compound; space group; system; theory; remark; result
dissociative electron ionisation of isolated VCl3(NCO) (products: VCl3, NCO⁺, 2 e⁻); -; -; CCSD(T)//ωB97X-D3(BJ); "not checked against measurements; some of this molecule's thresholds have a large triples correction"; thermochemical threshold energy at 0 K 15.12 eV
single platinum atom on the (0001) face of zinc; -; -; DFT-PBEsol; "the same calculation in r2SCAN+rVV10 missed its lab check on barriers; the adatom is metastable, as it's lower once it enters or rearranges the surface"; "hopping diffusion barrier in the easiest direction 0.027 eV; barrier for exchange with a surface atom 0.497 eV"
pristine AlN(10-10); -; "Cl atom (in Cl3Si; bonded to Si, and to Al of the surface; Cl-Si 2.24 Å, Cl-surface Al 2.34 Å) of the adsorbed product of the step Si2Cl6 → SiCl3* + SiCl3* (SiCl3 = trichlorosilyl), θ = 1.08 nm⁻²"; PBEsol ΔSCF on r²SCAN+rVV10 geometries; "its lab check passed, but had no case like this; the product may have lower forms"; core-level Cl 2p3/2 binding energy (from the vacuum level of the adsorbate-free surface, calibrated to one measured line) 204.76 eV
CH2C adsorbed on Al-terminated Ni2Al3(10-11); -; -; optB88-vdW//rev-vdW-DF2; the same calculation in rev-vdW-DF2 missed its lab check; formation energy (against CH4(g) and H2(g)) 1.59 eV
Si2H6* dissociation to SiH3SiH2* + H* on F/Rh(111) with 11.9 F atoms/nm²; -; slab cell with a surface area of 1.01 nm²; harmonic transition-state theory on r²SCAN+rVV10//rev-vdW-DF2; "the same calculation in rev-vdW-DF2 missed its lab check on clean surfaces' barriers; an adsorbed state may be short-lived; it may split as it lands; the saddle has no imaginary mode on a rigid slab; the slab's lower magnetic state isn't used; may be too fast, as any rise to the separated fragments isn't counted; a reactant or product has no intact minimum"; "log10 of the forward rate constant in s⁻¹ (200 °C) 11.4; log10 of the forward rate constant in s⁻¹ (300 °C) 11.6; log10 of the forward rate constant in s⁻¹ (400 °C) 11.8"
Cu; No. 225; randomly distributed substitutional Ge on Cu sites, mean over directions with stationary atoms, 5.8 defects for every 100 sites of the host lattice; PBEsol + Kubo-Greenwood; -; "residual resistivity 14.3 μΩ cm; residual resistivity per defect concentration 2.5 μΩ cm per % of sites"
ZnO; -; zinc vacancy complexed with silver on the zinc site, charge 0, spin 1/2, about Cs symmetry, nucleus: Zn with 4 O at 1.94 to 2.01 Å, 2.01 Å from the atom with the most spin, mean of 2 alike; r²SCAN on HSE06 geometries; -; "quadrupole coupling eQVzz/h of ⁶⁷Zn 16.2 MHz; net spin on the atom (in its Voronoi cell) 0.008 electrons"
a-InGaO (In:Ga = 1:5); -; "Ga atom (bonded to 4 O; 3.66 Å from the defect) at an O vacancy holding one H (charge +1; as H on metal; the missing O was bonded to 1 In and 2 Ga; nearest metals Ga at 1.8 Å, In at 2.3 Å, Ga at 3.0 Å, Ga at 3.6 Å and Ga at 3.7 Å)"; LAK on r²SCAN geometries; "such values missed their lab check; a learned potential made the glass; includes a lasting rearrangement of the glass"; quadrupole coupling C_Q of ⁷¹Ga 11.1 MHz
diamond-cubic Ge; Fd-3m; Bi on Ge's site next to interstitial F, at the measured lattice, charge 0, C3v symmetry; DFT-PBEsol; "the cell may be too small; may depend on the cell's size and k-points"; bond length F-Ge (at the defect) 1.979 Å
4H-SiC; No. 186; interstitial oxygen complexed with the silicon vacancy, at a hexagonal (h) Si lattice site, total spin moment 0 μB in the 0 charge state and 1 μB in the -1 charge state; HISS; "the same atoms are lower as another defect; the spin is unsure; may be a broken-symmetry spin state; such values missed their lab check"; "relaxation energy (charge 0, from the geometry of charge -1) 0.65 eV; Huang Rhys factor (charge 0, from the geometry of charge -1) 13; effective phonon energy (charge 0, along the 0/-1 configuration coordinate) 45 meV; relaxation energy (charge -1, from the geometry of charge 0) 0.55 eV; Huang Rhys factor (charge -1, from the geometry of charge 0) 12; effective phonon energy (charge -1, along the 0/-1 configuration coordinate) 43 meV"
AlHCl2 adsorbed on the Al/Ru termination of RuAl(110); -; -; rev-vdW-DF2; "this method missed its lab check; some starts fell apart, so it may be short-lived"; "adsorption energy (negative if bound) -2.92 eV; formation energy (against Al(s), HCl(g) and H2(g)) -4.59 eV"
silicon–oxygen bond rupture by F⁻ in water for the SiF3–OGa(OH)2(H2O) cluster representing gallium silicate; -; 3 extra explicit H2O, [etchant] = 1 M, associative pathway; PBE0-D3(BJ)/SMD//B3LYP-D4; "this method missed its lab check; the metal has fewer neighbors than in many solids, so may react far more easily than its film; the metal may hold too few waters; forms with a further bridge, which can be much lower, were left out"; "Gibbs energy barrier at 25 °C (largest rise from the reactants or any minimum reached first) 28.9 kJ/mol; log10 of the Eyring rate per bond in s⁻¹ (25 °C, 1 mol/L of etchant) 7.7"
monoclinic HfO2; No. 14; scandium on the hafnium site complexed with lutetium on the hafnium site, defect charge -1, electron spin 1/2, point symmetry ~C1; hybrid DFT (HSE06); this charge is never the stable one; "net spin on all the Hf atoms -0.01 electrons; net spin on all the Lu atoms 0.00 electrons; net spin on all the O atoms 1.03 electrons; net spin on all the Sc atoms -0.01 electrons"
amorphous In-Zn oxide (In:Zn = 2:1); -; O atom (bonded to 2 In and 2 Zn at 2.00 to 2.19 Å), defect-free, quenched sample 5; DFT (r2SCAN); "such values missed their lab check; a learned potential made the glass"; "quadrupole coupling C_Q of ¹⁷O 2.62 MHz; field-gradient asymmetry η 0.45"
α-quartz GeO2; P3121; N on O's site next to Y on Ge's site, charge +1, spin 1/2, about C1 symmetry, nucleus: Ge with 4 O at 1.70 to 1.84 Å, 2.73 Å from the atom with the most spin; DD-PBE0 on HSE06 geometries; "a lower, rearranged state exists; the isotropic part lacks core polarization"; "isotropic ⁷³Ge hyperfine coupling a 5.56 MHz; axial ⁷³Ge hyperfine coupling b (A∥ = a + 2b) -0.23 MHz"
Ru(acac)2(CO)2 adsorbed on Ru(10-15) precovered with 5.9 NH per nm²; -; 1.69 nm² cell, acac: acetylacetonate; rev-vdW-DF2; "this method missed its lab check on clean surfaces; the search may have missed a lower arrangement of the layer"; adsorption energy (negative if bound) -2.24 eV
amorphous In-Ga-Zn oxide (In:Ga:Zn = 1:4:1); -; "Ga atom (bonded to 5 O; 2.55 Å from the defect) at interstitial H (charge +1; as a hydroxyl; nearest metals Ga at 2.3 Å, Zn at 2.3 Å, Ga at 2.4 Å, Ga at 2.5 Å and In at 2.8 Å)"; LAK on r²SCAN geometries; "such values missed their lab check; a learned potential made the glass"; quadrupole coupling C_Q of ⁷¹Ga 12.1 MHz
elementary step H2O2* → OOH* + H* on CO-covered Ir(111) with 7.8 preadsorbed CO per nm²; -; slab cell with a surface area of 1.03 nm²; RPBE//rev-vdW-DF2; "the layer rearranges into a higher form than its reference, and a lower one may exist; an adsorbed state may be short-lived"; reverse activation barrier from the separately adsorbed products 0.38 eV
V2N; No. 162; interstitial fluorine (F(i)) diffusion; RPBE on rescaled r²SCAN geometries; "not checked against measurements; reaching this path from the most stable site may cost more"; "migration barrier for diffusion in three dimensions (without zero-point energy) 1.85 eV; migration barrier for diffusion in three dimensions (with zero-point energy from r2SCAN) 1.87 eV"
Ta2C; P-3m1; Sc on Ta's site, rich limits set by the pure elements or spontaneous vacancies, ignoring other compounds; DFT (r2SCAN); not checked against measurements; "solution energy (Ta-rich, Sc from bulk Sc) 0.37 eV; solution energy (C-rich, Sc from bulk Sc) -0.73 eV"
oxidation of the Ga–As bond in the GaAs cluster model Ga(OH)2(H2O)-AsH2 by H2O2 in aqueous solution; -; cluster-continuum, 1 added explicit waters, etchant at 1 M, stepwise oxidative path; r²SCAN-D4/SMD//B3LYP-D4; "this method missed its lab check; includes the metal's uptake of water; the metal may hold too few waters"; "Gibbs energy of the first transition state relative to the separated reactants (Ga-O forms and Ga-O breaks, 25 °C) 30.0 kJ/mol; Gibbs energy of the first intermediate relative to the separated reactants (with the bond whole and a new group other than water on the metal, 25 °C) 13.7 kJ/mol; Gibbs energy of the second transition state relative to the separated reactants (3 H transfers, 25 °C) 63.6 kJ/mol; Gibbs energy of the second intermediate relative to the separated reactants (with the bond whole and a new group other than water on the metal, 25 °C) 29.1 kJ/mol; Gibbs energy of the third transition state relative to the separated reactants (As-O forms, Ga-As breaks, O-O breaks and H transfer, 25 °C) 54.7 kJ/mol"
a-InGaO (In:Ga = 2:1); -; "O atom (bonded to 2 In and 1 Ga; 3.73 Å from the defect) at interstitial H (charge -1; as a hydroxyl; nearest metals In at 2.6 Å, In at 2.8 Å, In at 2.8 Å, In at 2.8 Å and Ga at 2.8 Å)"; DFT (r2SCAN); "not checked against measurements; a learned potential made the glass; metals trap two of the electrons, and in HSE06 such forms are almost never as stable as charge +1; includes a lasting rearrangement of the glass; without the cell's charged background, about 0.2 eV higher per unit of positive charge; with the core hole its sign may differ"; "initial-state O 1s binding-energy shift (relative to its element's mean in the defect-free film) 0.05 eV; initial-state O 1s binding-energy shift (relative to the same atom without the defect) 0.20 eV"
gaseous Ta((CH3)3CN)(N(CH3)2)2(NH2NH); -; -; ωB97X-D3(BJ); -; dipole moment 3.37 D
Al3Ta; No. 139; D022 structure, [101] tensile loading, all other stress components relaxed to zero; DFT (r2SCAN); -; "transverse strain (perpendicular to the load and to [010], at 1% tensile strain) -0.1 %; transverse strain (perpendicular to the load and to [010], at 2.5% tensile strain) -0.3 %; transverse strain (perpendicular to the load and to [010], at 5% tensile strain) -0.5 %; transverse strain (perpendicular to the load and to [010], at 7.5% tensile strain) -0.7 %; transverse strain (perpendicular to the load and to [010], at 10% tensile strain) -0.8 %; transverse strain (perpendicular to the load and to [010], at 12.5% tensile strain) -0.9 %"
amorphous In-Ga-Zn-O (In:Ga:Zn = 2:1:2); -; Ga atom (bonded to 4 O at 1.80 to 1.89 Å) (the 2nd highest in coupling of 3 such), pristine structure from quench run 6; HSE06 on r²SCAN geometries; "such values missed their lab check; a learned potential made the glass; the sign means little, as η is near 1"; quadrupole coupling C_Q of ⁷¹Ga 16.2 MHz
Al3Ru2; No. 139; bismuth on the ruthenium site; PBEsol on r²SCAN geometries; not checked against measurements; solution energy (against bulk Bi and bulk Ru) 4.05 eV
a-InZnO (In:Zn = 1:3); -; "Zn atom (bonded to 4 O; 3.52 Å from the defect) (the lower in shift of 2 such) at interstitial H (charge -1; as a hydroxyl; nearest metals Zn at 2.2 Å, Zn at 2.4 Å, Zn at 2.5 Å, Zn at 2.5 Å and Zn at 2.6 Å)"; DFT (r2SCAN); "not checked against measurements; a learned potential made the glass; it may ionize in a larger cell; metals trap two of the electrons, and in HSE06 such forms are almost never as stable as charge +1; without the cell's charged background, about 0.2 eV higher per unit of positive charge; with the core hole its sign may differ"; "initial-state Zn 1s binding-energy shift (relative to its element's mean in the defect-free film) 0.12 eV; initial-state Zn 1s binding-energy shift (relative to the same atom without the defect) 0.19 eV"
bare Ge(001)-2×1 surface; -; "reaction SiH4(g) → SiH3* + H* (dissociative adsorption; SiH3 goes to the Ge atom and H to the B atom) at the two atoms of one dimer (bare Ge and bare B), in-plane supercell area 2.56 nm²"; rev-vdW-DF2//r²SCAN+rVV10; "r2SCAN+rVV10 missed its lab check on barriers; a higher saddle may lie on the way; the saddle covers only a later part of the step"; "activation barrier (from the start of the path) 0.04 eV; transition-state energy (relative to the separated reactants) -0.41 eV"
reaction AlH3(N(CH3)3)* → AlH2(N(CH3)3)* + H* on Al/Ir-terminated IrAl(110) precovered with 3.9 Al per nm²; -; slab cell with a surface area of 1.02 nm²; optB88-vdW//rev-vdW-DF2; "the same calculation in rev-vdW-DF2 missed its lab check on clean surfaces' barriers; the surface itself rearranges; the barrier may be far too high, as the path may not begin at the reactant's lowest pose; the saddle has no imaginary mode on a rigid slab; an earlier saddle may be higher"; activation barrier from the adsorbed reactant 0.28 eV
ligand-exchange pathway from Si(CH3)(OCH3)3 + Al(CH3)3 to Si(CH3)2(OCH3)2 + Al(CH3O)(CH3)2 in the gas phase; -; -; PBE0-D3(BJ)//ωB97X-D3(BJ); not checked against measurements; activation enthalpy at 298 K (from separated reactants, singlet path) 22.6 kJ/mol
α-cristobalite SiO2 cut along the (101) plane and hydroxylated to 4.9 Q³ Si–OH groups per nm²; -; etch step (*O)3SiBr + HF(g) + H2O(g) → (*O)3SiF + HBr(g) + H2O(g) (HF replacing Br, with H2O as the proton's relay), A_cell = 1.63 nm²; RPBE//r²SCAN+rVV10; "r2SCAN+rVV10 missed its lab check on barriers; a higher saddle may lie on the way; a lower path may exist; the saddle covers only part of the step"; reverse barrier (from the adsorbed products) 1.57 eV
surface step SiI2OCH(CH2N(CH3)2)(CH3)* → SiIOCH(CH2N(CH3)2)(CH3)* + I* on the Ni/Si-terminated NiSi(010) surface (axes b < a < c); -; -; rev-vdW-DF2; "this method missed its lab check; the surface itself rearranges"; activation barrier from the adsorbed reactant 0.10 eV